1. ScGaAlN3 [P-3m1]: DFT (r2SCAN) lowest ω_opt(Γ) (< 0 if imaginary) 95.20 1/cm, average lattice thermal conductivity at 300 K 7.602 W m⁻¹ K⁻¹, 300 K lattice thermal conductivity (LTC) transverse to the c axis 8.672 W m⁻¹ K⁻¹, direction-averaged lattice contribution to the thermal conductivity at 300 K with every element isotopically pure 7.622 W m⁻¹ K⁻¹
2. La2SSeH2 [P-3m1, trigonal]: vdW-DF3-opt2 lowest ω_opt(Γ) (< 0 if imaginary) 97.41 1/cm
3. YbHgSn [P63mc], +2% biaxial strain in the (0001) plane, other dimensions held: DFT (r2SCAN) lowest ω_opt(Γ) (< 0 if imaginary) 46.72 1/cm
4. MoSrF6 [I4/m, tetragonal]: MACE-MPA-0 (machine-learned potential) (remark: doubtful) lowest ω_opt(Γ) (< 0 if imaginary) 24.15 1/cm
5. InCuCs2Cl6 [Fm-3m, cubic]: DFT (r2SCAN) (remark: doubtful) lowest ω_opt(Γ) (< 0 if imaginary) 47.04 1/cm
6. HfSc2CaO6 [R-3, rhombohedral]: DFT (PBEsol) lowest ω_opt(Γ) (< 0 if imaginary) 120.0 1/cm, ⟨ε∞⟩ 3.925, n∞ (orientational average) 1.981, Δn (ne − no) -0.306
7. Ti2BaKO6 [Fm-3m, cubic]: PET-OMat-S (machine-learned potential) lowest ω_opt(Γ) (< 0 if imaginary) -183.6 1/cm
8. Hg2SeTe [P3m1]: DFT (PBEsol) lowest ω_opt(Γ) (< 0 if imaginary) 15.27 1/cm, average lattice thermal conductivity at 300 K 0.638 W m⁻¹ K⁻¹, 300 K lattice thermal conductivity (LTC) transverse to the c axis 0.614 W m⁻¹ K⁻¹, direction-averaged lattice contribution to the thermal conductivity at 300 K with every element isotopically pure 0.639 W m⁻¹ K⁻¹
9. RuPSe [P2_1/c, monoclinic], pressure: 9 GPa: DFT (r2SCAN) lowest ω_opt(Γ) (< 0 if imaginary) 141.2 1/cm
10. CoTa2 [I4/mcm, tetragonal]: HSE03 lowest ω_opt(Γ) (< 0 if imaginary) 78.47 1/cm
11. Pt2Mo [Immm, orthorhombic]: PET-OMat-S (machine-learned potential) lowest ω_opt(Γ) (< 0 if imaginary) 99.97 1/cm
12. SnCrMn2 [F-43m, cubic]: hybrid DFT (HSE06) lowest ω_opt(Γ) (< 0 if imaginary) 134.6 1/cm
13. PtSrGe3 [I4mm, tetragonal], uniaxial strain ε = +1.2% along [001]: DFT (r2SCAN) lowest ω_opt(Γ) (< 0 if imaginary) 92.71 1/cm
14. BiSb3Se4Te2 [Cm, monoclinic]: r2SCAN+rVV10 lowest ω_opt(Γ) (< 0 if imaginary) 39.34 1/cm
15. Zr2InN [P63/mmc]: hybrid DFT (HSE06) lowest ω_opt(Γ) (< 0 if imaginary) 66.59 1/cm
16. Zn3Pt2Sc [P6/mmm, hexagonal]: HSEsol lowest ω_opt(Γ) (< 0 if imaginary) 46.01 1/cm